{"compound": "interstitial H near the interface of SiO2 on relaxed Si0.25Ge0.75(001)", "system": "1.0 Å from interface 2 on the a-SiO2 side, q = +1: 1 Ge + 1 Si neighbours, q = -1: 1 Si neighbours", "method": "TASK", "remark": "one site in one model; its depth differs with its charge; the same calculation in HSE06 missed its lab check", "(+1/-1) charge transition level above the VBM of Si0.25Ge0.75 [eV]": 0.12}